Compound; Space group; System; Functional; Result
ordered Hf0.5Zr0.5O2; Pc; W-for-Hf substitution, polar orthorhombic phase, Hf and Zr in alternate (001) planes, charge -1, spin 3/2, about C1 symmetry, nucleus: O with 1 Zr at 2.11 Å, 1 Hf at 2.12 Å and 1 W at 2.13 Å, 2.13 Å from the atom with the most spin; DD-PBE0 on HSE06 geometries; "isotropic hyperfine parameter a for ¹⁷O 1.49 MHz; ¹⁷O dipolar hyperfine coupling T (A∥ = a_iso + 2T) 1.46 MHz; Voronoi atomic spin population ρ 0.088 electrons"
α-quartz SiO2; -; Pb-for-Si substitution, charge -1, spin 1/2, about C1 symmetry, nucleus: O with 1 Si at 1.57 Å and 1 Pb at 2.11 Å, 2.11 Å from the atom with the most spin; hybrid DFT (HSE06); "isotropic hyperfine parameter a for ¹⁷O -66.4 MHz; ¹⁷O dipolar hyperfine coupling T (A∥ = a_iso + 2T) -9.83 MHz; ¹⁷O C_Q -4.57 MHz; EFG asymmetry parameter η 0.59; Voronoi atomic spin population ρ 0.060 electrons; s-projected spin magnetization within the atom's PAW sphere 0.008 electrons"